Computed values

## PbFCl-type EuBrF (space group P4/nmm)
HSE06 results
computed minimum direct band gap: 3.28 eV

## CsGeBr3 (space group Ama2)
HSE06 results
computed minimum direct band gap: 4.27 eV

## CaAuF5 (space group P-1)
HSE06 results
computed minimum direct band gap: 4.70 eV

## wurtzite MgS
r²SCANh results
computed minimum direct band gap: 4.73 eV
calculated density: 2.07 g/cm³
signed distance to the hull of all other phases (positive above): 23 meV atom⁻¹
measured: MgS (cubic, Fm-3m): density 2.68 g/cm³ (theoretical density)

## SrAgO2 (space group C2/m)
r2SCAN results
computed minimum direct band gap: 0.97 eV

## KCrO(SO4) (space group C2/c)
r²SCAN+U results
computed minimum direct band gap: 0.75 eV

## BaCaP2O6 (space group P312)
r²SCAN+rVV10 results
computed minimum direct band gap: 5.34 eV

## MnGaSb2O6 (space group P-1)
HSE06 results
computed minimum direct band gap: 2.90 eV

## K2FeIO6 (space group Fm-3m)
HSE06 results
computed minimum direct band gap: 2.63 eV
calculated density: 4.94 g/cm³

## YbHf3O7 (space group Cmcm)
r²SCANh results
computed minimum direct band gap: 0.67 eV
calculated density: 10.02 g/cm³
signed distance to the hull of all other phases (positive above): 54 meV atom⁻¹

## BPS3 (space group R-3)
r²SCANh results
computed minimum direct band gap: 4.16 eV
calculated density: 2.26 g/cm³
signed distance to the hull of all other phases (positive above): -19 meV atom⁻¹

## BaPo2 (space group I4/mcm)
HSE06 results
computed minimum direct band gap: 1.39 eV

## Ba3Zr2TeO9 (space group P-3m1)
r2SCAN results
computed minimum direct band gap: 2.62 eV

## BaGe2S4 (space group C2)
HSE06 results
computed minimum direct band gap: 2.63 eV

## KGa(CN2)2 (space group C2/m)
HSE06 results
computed minimum direct band gap: 3.97 eV

## YGa3S6 (space group R3)
HSE06 results
computed minimum direct band gap: 3.40 eV